{"formula": "HfTi2S6", "sg": "C2/m", "xc": "MACE-MPA-0+D3(BJ) (machine-learned potential)", "highest Gamma-point phonon wavenumber of the calculated cell [cm^-1]": 359.6}
{"formula": "potassium calcium iodide", "sg": "Cmcm", "xc": "PBEsol", "highest Gamma-point phonon wavenumber of the calculated cell [cm^-1]": 192.8}
{"formula": "Al8Sb5As3", "sg": "R3", "xc": "r2SCAN", "highest Gamma-point phonon wavenumber of the calculated cell [cm^-1]": 339.4, "energy of mixing ΔE_mix (reference states: AlAs and AlSb, both in space group Pa-3) [meV/atom]": 31.03}
{"formula": "Mg2Cd2TeS3", "sg": "Cm", "xc": "r2SCAN", "highest Gamma-point phonon wavenumber of the calculated cell [cm^-1]": 345.9, "energy of mixing ΔE_mix (reference states: MgCdS2 and MgCdTe2, both in space group Cm) [meV/atom]": 34.07}
{"formula": "Ti2CuAl3", "sg": "P2/m", "xc": "EAM (force field)", "remark": "doubtful: it relaxed to a cell whose proportions differ from the given one's by over 8%", "highest Gamma-point phonon wavenumber of the calculated cell [cm^-1]": 322.9}
{"formula": "K2MgGeSe2S2", "sg": "C2", "xc": "r2SCAN", "highest Gamma-point phonon wavenumber of the calculated cell [cm^-1]": 379.6, "energy of mixing ΔE_mix (reference states: K2MgGeSe4 and K2MgGeS4, both in space group I-42m) [meV/atom]": 5.341}
{"formula": "CdMg2SSe2", "sg": "Imm2", "xc": "HSE06", "highest Gamma-point phonon wavenumber of the calculated cell [cm^-1]": 338.1}
{"formula": "Ca2SnSe3", "sg": "Immm", "xc": "r2SCAN", "highest Gamma-point phonon wavenumber of the calculated cell [cm^-1]": 220.5}
{"formula": "Ti3Ta2NbW3Al3", "sg": "Imm2", "xc": "r2SCAN", "remark": "doubtful: differences from other cells or methods may come from unequal k-meshes, smearings or other settings", "highest Gamma-point phonon wavenumber of the calculated cell [cm^-1]": 346.0}
{"formula": "ZrNb2Mo", "sg": "Cmmm", "xc": "MACE-MPA-0 (machine-learned potential)", "highest Gamma-point phonon wavenumber of the calculated cell [cm^-1]": 195.6}
{"formula": "Lu2TaNbSe8", "sg": "P2", "xc": "HSE06", "highest Gamma-point phonon wavenumber of the calculated cell [cm^-1]": 285.7}
{"formula": "CaAu3Ga2", "sg": "Cmmm", "xc": "PET-MAD-S 1.6 (machine-learned potential)", "highest Gamma-point phonon wavenumber of the calculated cell [cm^-1]": 231.6}